DFT results

Task: estimate the PET-MAD-S 1.6 (machine-learned potential) result for Ti6RuAlC4 in #187.
Answer: formation energy per atom -0.9 eV per atom

Task: estimate the DFT-PBEsol result for Hf3Zn in #221.
Answer: formation energy per atom -0.1 eV per atom

Q: What does DFT (LDA) give for ordered Ta1.5Nb0.5W3Ni in #71 (remark: doubtful: it includes the strain energy of another functional's geometry)?
A: The formation energy per atom is 0.1 eV per atom.

Task: estimate the OFR2 result for AgAuTe2 in P3m1.
Answer: formation energy per atom 0.1 eV per atom

Q: What does vdW-DF-cx give for Hf2N in P-3m1 (remark: doubtful: it includes the strain energy of another functional's geometry)?
A: The formation energy per atom is -1.4 eV per atom.

Task: estimate the DFT-r2SCAN result for RbSr3ZnPAs2 in #25.
Answer: formation energy per atom -0.8 eV per atom

Task: estimate the DFT-r2SCAN result for Ba2Sr2Mg4SiGe3 in I4mm.
Answer: formation energy per atom -0.6 eV per atom

Task: estimate the SCAN result for TiWV2Ge2 in #99.
Answer: formation energy per atom -0.4 eV per atom

Task: estimate the SevenNet-0 (machine-learned potential) result for Ag4HClBr2 in #10.
Answer: formation energy per atom -0.2 eV per atom

Task: estimate the DFT-HSE06 result for ordered Cd0.5Zn0.5Se0.25Te0.75 in #8 (remark: doubtful: it includes the strain energy of another functional's geometry).
Answer: formation energy per atom -0.6 eV per atom

Q: What does DFT-r2SCAN give for Cs2Ag2Si3C in Pmm2?
A: The formation energy per atom is 0.6 eV per atom.

Q: What does DFT-PBEsol give for LaOsGe3 in #107?
A: The formation energy per atom is -0.6 eV per atom.